{"compound": "amorphous SiO2 with 4.1 OH per nm²", "system": "reaction O-H* + Ru(EtCp)(dmpd) → O-Ru(EtCp)* + Hdmpd (Ru(EtCp)(dmpd) = (2,4-dimethylpentadienyl)(ethylcyclopentadienyl)ruthenium) at a full inhibitor layer of acetic acid (bound by AcOH + OH* → C2H3O2* + H2O; 3.4 per nm²), less one molecule per cell,, 1.45 nm² cell, gas at 10 Pa", "method": "transition-state theory on ωB97M-V//r2SCAN+rVV10", "remark": "not checked against measurements; one patch of a glass that a learned potential made; the slab has a lower form; with estimated vibrations", "log10 of the net turnover frequency in s⁻¹ at 150 °C, neglecting competing reactions": -10.2, "log10 of the net turnover frequency in s⁻¹ at 250 °C, neglecting competing reactions": -8.5, "log10 of the net turnover frequency in s⁻¹ at 350 °C, neglecting competing reactions": -7.4}